Simulation summary

When MgCd3S3Se [P3m1] is calculated with HSE, the ΔHf is -0.96 eV per atom.
We ran DFT-LDA on the (100) surface of GaRhZr4 [I422] (9.9 Å thick) and found that its vacuum work function is 3.13 eV.